Calculated properties

When Sr2Rh4IrB4 (space group Fmmm) is calculated with r²SCAN, the logarithmic average phonon frequency ω_log in r2SCAN is 27.8 meV, the intrinsic London penetration depth calculated with r²SCAN is 70 nm, the intrinsic coherence length ξ0 from r²SCAN is 92 nm, the r2SCAN superconducting gap anisotropy on the Fermi surface is 101 % and the electron–phonon coupling constant times mean square phonon energy in r2SCAN is 935 meV².
When Sc2Zr2MoTc7 (space group R3m) is calculated with r²SCAN, the logarithmic average phonon frequency ω_log in r2SCAN is 14.8 meV, the intrinsic London penetration depth calculated with r²SCAN is 66 nm, the intrinsic coherence length ξ0 from r²SCAN is 14 nm, the r2SCAN superconducting gap anisotropy on the Fermi surface is 31 %, the electron–phonon coupling constant times mean square phonon energy in r2SCAN is 367 meV² and the depairing current density Jd of the defect-free crystal is 160 MA/cm².
We ran r²SCAN on ZnPdNa₂H₆ (space group Fm-3m, cubic) and found that its logarithmic average phonon frequency ω_log in r2SCAN is 79.1 meV, its intrinsic London penetration depth calculated with r²SCAN is 54 nm, its intrinsic coherence length ξ0 from r²SCAN is 99 nm, its r2SCAN superconducting gap anisotropy on the Fermi surface is 10 % and its electron–phonon coupling constant times mean square phonon energy in r2SCAN is 5859 meV².
When Hg₂YLu (space group Fm-3m, cubic) is calculated with r²SCAN, the logarithmic average phonon frequency ω_log in r2SCAN is 7.3 meV, the intrinsic London penetration depth calculated with r²SCAN is 49 nm, the intrinsic coherence length ξ0 from r²SCAN is 1090 nm and the λ × mean-squared phonon energy is 43 meV².
We ran r²SCAN on Nb₂CSe₂ (space group P-3m1, trigonal) and found that its logarithmic average phonon frequency ω_log in r2SCAN is 20.6 meV, its intrinsic London penetration depth calculated with r²SCAN is 76 nm, its intrinsic coherence length ξ0 from r²SCAN is 2099 nm and its electron–phonon coupling constant times mean square phonon energy in r2SCAN is 317 meV².
We ran r²SCAN on InPtLa (space group P-62m, hexagonal) and found that its logarithmic average phonon frequency ω_log in r2SCAN is 9.8 meV, its intrinsic London penetration depth calculated with r²SCAN is 77 nm, its coherence length ξ of the defect-free superconductor is 196 nm, its r2SCAN superconducting gap anisotropy on the Fermi surface is 21 % and its electron–phonon coupling constant times mean square phonon energy in r2SCAN is 75 meV².
We ran r²SCAN on Rh₂SrBP (space group P4/nmm, tetragonal) and found that its logarithmic average phonon frequency ω_log in r2SCAN is 20.1 meV, its intrinsic London penetration depth calculated with r²SCAN is 70 nm, its intrinsic coherence length ξ0 from r²SCAN is 197 nm, its r2SCAN superconducting gap anisotropy on the Fermi surface is 46 % and its electron–phonon coupling constant times mean square phonon energy in r2SCAN is 398 meV².
We ran r²SCAN on CuLi₂Si₂ (space group I4₁/amd, tetragonal) and found that its logarithmic average phonon frequency ω_log in r2SCAN is 27.6 meV and its electron–phonon coupling constant times mean square phonon energy in r2SCAN is 326 meV².
When ZrTc2 (space group Fd-3m) is calculated with r²SCAN, the logarithmic average phonon frequency ω_log in r2SCAN is 12.4 meV, the intrinsic London penetration depth calculated with r²SCAN is 61 nm, the intrinsic coherence length ξ0 from r²SCAN is 8 nm, the r2SCAN superconducting gap anisotropy on the Fermi surface is 28 % and the electron–phonon coupling constant times mean square phonon energy in r2SCAN is 422 meV².
We ran r²SCAN on Pb₄KS₅ (space group I4/m, tetragonal) and found that its logarithmic average phonon frequency ω_log in r2SCAN is 10.3 meV, its intrinsic London penetration depth calculated with r²SCAN is 118 nm, its intrinsic coherence length ξ0 from r²SCAN is 42 nm, its r2SCAN superconducting gap anisotropy on the Fermi surface is 35 % and its electron–phonon coupling constant times mean square phonon energy in r2SCAN is 164 meV².
When Au₂Pd (space group I4/mmm, tetragonal) is calculated with r²SCAN, the logarithmic average phonon frequency ω_log in r2SCAN is 9.3 meV and the λ × mean-squared phonon energy is 21 meV².
When rocksalt NbC is calculated with r²SCAN, the logarithmic average phonon frequency ω_log in r2SCAN is 24.8 meV, the intrinsic London penetration depth calculated with r²SCAN is 36 nm, the intrinsic coherence length ξ0 from r²SCAN is 33 nm, the r2SCAN superconducting gap anisotropy on the Fermi surface is 28 % and the electron–phonon coupling constant times mean square phonon energy in r2SCAN is 1353 meV².